Formula & Symmetry & Case & Functional & Ionization potential [eV] \\
\hline
PtBiSe & P213, cubic & (001) face, 6.4 Å film & r2SCAN+SOC & 4.7 \\
CdHg4ZnS6 & Cm, monoclinic & (010) face, 12.2 Å film & r2SCAN+SOC & 6.0 \\
TlBr & Cmcm & sheet, 4 layers & DFT (LDA) & 5.4 \\
HgTeSe2 & - & S substitutional on Se (S_Se) in a sheet, 1 in 24 & HSE12 & 6.1 \\
ordered MgSe0.5Te0.5 & P4/mmm, tetragonal & (110) face, 8.6 Å film & DFT (r2SCAN) & 5.5 \\
CaSnO3 & - & thin film exposing the (110) face, about 12 Å thick (on the ordered crystal's own axes), with Pb for the outermost Ca & DFT (PBEsol) & 5.9 \\
Ba2CaUO6 & P21/c, monoclinic & (010) face, 12.2 Å film & hybrid DFT (HSE06) & 5.6 \\
InGa3AlP5 & Cm & (010) surface, 3.9 Å film & DFT (r2SCAN) & 5.9 \\